Computed values

At the DFT-PBEsol level, the (101̄0) surface of FePd [R3̄m] (4.6 Å film) shows a WF of 4.71 eV.